| crystal | symmetry | system | functional | remark | result |
|---|---|---|---|---|---|
| strontium nickel copper silicide Sr₂NiCu₃Si₂ | P3m1 | (11-20) face, slab thickness = 4.1 Å | hybrid DFT (HSE06) | - | density of states within about 0.2 eV of the Fermi level 0.430 states/eV per atom |
| RhSb3Se8 | R-3m | - | HSE06+D3(BJ) | - | computed band gap 0.00 eV |
| Hf₄GeSi | I422 | neutral germanium antisite on the silicon site (Ge_Si), vs. pure elements, 24 atoms/cell | vdW-DF-C09 | doubtful: it includes the strain energy of another functional's geometry | formation energy 0.23 eV |
| LaYScAlO₆ | R3 | - | DFT-PBEsol | doubtful | mean electron effective mass 0.97 m_e |
| Sr₂MgPoO₆ | C2/m | - | DFT (r2SCAN) | - | lattice constant a 9.919 Å; lattice constant b 5.718 Å; lattice constant c 5.772 Å |
| Rh-Co-Al compound Rh₂CoAl₄ | P4/mmm | nickel-on-rhodium substitution (Ni_Rh) (site 1 of 2), 1 of 8 replaced | DFT (LDA) | - | substitution energy 0.81 eV |
| indium manganese zirconium selenide In₂MnZr₂Se₆ | C2/m | (110) face, slab thickness = 10.9 Å | DFT-PBEsol | - | surface energy 0.52 J/m2 |
| Cd₂ZnS₂Te (11-20) surface | P3m1 | slab thickness = 6.2 Å | DFT-PBEsol | - | surface energy 0.27 J/m2 |
| TeSe2 | C2 | sheet, 5 layers | HSE06+D3 | - | mean electron effective mass 0.54 m_e |
| Ti3TaC | C2/m | P substituting for C, 1 in 6 | SOGGA11 | - | density of states within about 0.4 eV of the Fermi level 1.037 states/eV per atom |
| vanadium molybdenum oxide VMoO₅ | P4/n | indium-on-vanadium substitution (In_V), 1 of 4 replaced | PBEsol+DMFT | - | largest lasting moment of a d shell in the paramagnet 0.966 μB; largest instantaneous moment of a d shell 1.631 μB |
| magnesium yttrium hafnium oxide MgY₂HfO₆ | P2₁/c | phosphorus-on-oxygen substitution (P_O) (site 3 of 3), 1 of 24 replaced | hybrid DFT (HSE06) | doubtful: two programs disagree under PBEsol | substitution energy 7.81 eV |